FeZnBiO5 (space group P21/c, No. 14)
functional: r2SCAN+U shifted to the HSE06 gap
refractive index at 589 nm nearly normal to the bc plane: 2.30
RI at 589 nm (7° from the c axis): 2.40
refractive index n along [010] at λ = 589 nm: 2.52

Fe3VSe4 (space group P-4)
functional: r2SCAN shifted to the HSE06 gap
refractive index perpendicular to the c axis at 589 nm: 4.03
n_c(589 nm): 4.38

Na3ScB2O6 (space group P21/c, No. 14)
functional: r2SCAN shifted to the HSE06 gap
RI at 589 nm (8° from the c axis): 1.63
refractive index n along [010] at λ = 589 nm: 1.70
refractive index at 589 nm nearly normal to the bc plane: 1.71

Na3Pu3TeS8 (space group R-3m)
functional: r2SCAN shifted to the HSE06 gap
refractive index perpendicular to the c axis at 589 nm: 2.99
n_c(589 nm): 2.34

Ba3PoSe2 (space group P-3m1)
functional: r2SCAN+rVV10 shifted to the HSE06 gap
refractive index perpendicular to the c axis at 589 nm: 2.52
n_c(589 nm): 2.50

Fe2KBr8 (space group C2/m, No. 12)
functional: r2SCAN+U+rVV10 shifted to the HSE06 gap
refractive index n_a at 589 nm: 1.81
refractive index n along [010] at λ = 589 nm: 1.95
index of refraction at 589 nm for light polarized perpendicular to the ab-plane: 2.54

Be6SrON4 (space group C2/c, No. 15)
functional: r2SCAN shifted to the HSE06 gap
n_c(589 nm): 2.02
refractive index n along [010] at λ = 589 nm: 2.02
refractive index n_a at 589 nm: 2.06

AuCsSe2 (space group P4/mbm, No. 127)
functional: r2SCAN+rVV10 shifted to the HSE06 gap
refractive index perpendicular to the c axis at 589 nm: 2.67
n_c(589 nm): 4.09

In2CeNaBr6 (space group R3, No. 146)
functional: r2SCAN+U shifted to the HSE06 gap
refractive index perpendicular to the c axis at 589 nm: 1.86
n_c(589 nm): 1.84

PbMgZnF6 (space group P-31c)
functional: r2SCAN shifted to the HSE06 gap with spin–orbit coupling
refractive index perpendicular to the c axis at 589 nm: 1.60
n_c(589 nm): 1.61

Ni2GeB2O6 (space group R-3, No. 148)
functional: r2SCAN+U+rVV10 shifted to the HSE06 gap
refractive index perpendicular to the c axis at 589 nm: 2.08
n_c(589 nm): 2.06

La2H4Po (space group R-3m)
functional: r2SCAN shifted to the HSE06 gap
refractive index perpendicular to the c axis at 589 nm: 3.11
n_c(589 nm): 3.21

Ca2PdP2O8 (space group C2/m, No. 12)
functional: r2SCAN shifted to the HSE06 gap
RI at 589 nm (9° from the c axis): 1.68
refractive index n along [010] at λ = 589 nm: 1.77
refractive index at 589 nm nearly normal to the bc plane: 1.81

ZnCe2BaN4 (space group Cmcm, No. 63)
functional: r2SCAN shifted to the HSE06 gap
refractive index n_a at 589 nm: 3.22
refractive index n along [010] at λ = 589 nm: 3.17
n_c(589 nm): 3.15

PbFe2P4O14 (space group P-1, No. 2)
functional: r2SCAN+U shifted to the HSE06 gap
principal refractive index at 589 nm (43° from a): 1.83
n(589 nm) at 43° from the b axis: 1.85
RI at 589 nm (41° from the c axis): 1.88

Cs2Cr(SO4)2·6H2O (space group P21/c)
functional: r2SCAN+U shifted to the HSE06 gap
principal refractive index at 589 nm (33° from a): 1.51
refractive index n along [010] at λ = 589 nm: 1.51
RI at 589 nm (17° from the c axis): 1.52

PuO2(OH)2 (space group C2/m)
functional: r2SCAN+rVV10 shifted to the HSE06 gap
principal refractive index at 589 nm (3° from a): 1.93
refractive index n along [010] at λ = 589 nm: 1.94
refractive index at 589 nm for light polarized nearly perpendicular to the ab plane: 2.21

Co3Zn2O8 (space group P63mc, No. 186)
functional: r2SCAN+U shifted to the HSE06 gap
refractive index perpendicular to the c axis at 589 nm: 3.49
n_c(589 nm): 2.91

Rb2Cd2O3 (space group P21/c)
functional: r2SCAN shifted to the HSE06 gap
RI at 589 nm (54° from the c axis): 2.21
principal refractive index at 589 nm (28° from a): 2.27
refractive index n along [010] at λ = 589 nm: 2.33

VO3H (space group P21/m)
functional: r2SCAN+rVV10 shifted to the HSE06 gap
RI at 589 nm (42° from the c axis): 2.12
refractive index n along [010] at λ = 589 nm: 2.26
principal refractive index at 589 nm (19° from a): 2.39

NiLi3OF3 (space group P4/mmm, No. 123)
functional: r2SCAN+U shifted to the HSE06 gap
refractive index perpendicular to the c axis at 589 nm: 1.67
n_c(589 nm): 1.54

CdK2RbH5 (space group I4/mcm, No. 140)
functional: r2SCAN shifted to the HSE06 gap
refractive index perpendicular to the c axis at 589 nm: 1.74
n_c(589 nm): 1.76

Rh(SH)S (space group R3m)
functional: r2SCAN+rVV10 shifted to the HSE06 gap
refractive index perpendicular to the c axis at 589 nm: 3.35
n_c(589 nm): 3.15

CoLaN3 (space group P-1, No. 2)
functional: r2SCAN shifted to the HSE06 gap
n(589 nm) at 20° from the b axis: 2.84
RI at 589 nm (25° from the c axis): 3.46
principal refractive index at 589 nm (38° from a): 5.74